DFT results

* Li₂CdGeSe₂Te₂ in No. 42: r2SCAN meta-GGA volume 27.7 Å³/atom
* C₁₀H₂₄Cu₂N₄O₈ in No. 2, at 2 GPa: TPSS (remark: not the ground state) calculated band gap 0.35 eV
* Fe₇Cr₆ in No. 166: rMS-RPBEl (remark: doubtful) density of states within about 0.4 eV of the Fermi level 1.003 states/eV per atom, spin polarisation near the Fermi level -8.39 %, largest spin moment on one atom 2.444 μB
* Na3ClI2 in Imm2: GGA-PBEsol (remark: doubtful) hole mass (harmonic mean over directions) 1.718 m_e
* Ca₃Zn₃Cd in No. 44: HISS volume 26.5 Å³/atom
* Ni₂GaS₃ in No. 8, ordered Cm structure: r2SCAN meta-GGA density 4.777 g/cm³, mean distance to the nearest neighbour 2.178 Å, lattice constant a 6.217 Å, lattice constant b 10.72 Å, lattice constant c 6.155 Å, β of the conventional cell 106.3 °
* BaCdO₂ in No. 123: GGA-PBEsol calculated band gap 0.00 eV
* Cs₂LiVI₆ in No. 164: GGA-PBEsol volume 37.5 Å³/atom
* K2PdTe2 in Cmc21: revPBE0 calculated smallest direct gap 2.723 eV, median energy of the optical transitions 5.321 eV
* UCdO₄ in No. 166, +1.5% isotropic strain within the (0001) plane: r2SCAN+SOC calculated smallest direct gap 2.238 eV
* MgScNO in Pbcm, at 6 GPa: GGA-PBEsol calculated smallest direct gap 1.432 eV
* Na₂MoF₆ in No. 162, +1.5% biaxial (101̄0) strain at constant perpendicular cell length: r2SCAN meta-GGA mean distance to the nearest neighbour 2.042 Å, shortest distance from Na to its first shell of neighbours 2.281 Å, longest distance from Na to its first shell of neighbours 2.302 Å